Simulation summary

Formula & Method & Remark & Thermochemical threshold energy at 0 K [eV] \\
\hline
the gas-phase dissociative ionization e⁻ + AsO2H → AsO2⁺ + H + 2 e⁻ & PBE0-D3(BJ)//ωB97X-D3(BJ) & not checked against measurements & 13.05 \\